PBEsol (partly with r2SCAN force constants) + T-matrix and Boltzmann transport gives Zr on Si's site in 3C-SiC (F-43m) (neutral) (remark: the same calculation in r2SCAN missed its lab check; may not be converged in the phonon mesh; from a small supercell, whose images affect the defect strongly) a lattice heat conductivity for 1 × 10¹⁷ defects per cubic centimetre at 300 K of 478 W/mK, a phonon thermal conductivity at 300 K and a defect density of 1 × 10¹⁸ cm⁻³ of 448 W/mK, a phonon thermal conductivity at 300 K and a defect density of 1 × 10¹⁹ cm⁻³ of 351 W/mK and a κph (T = 300 K, N_def = 1 × 10²⁰ cm⁻³) of 192 W/mK.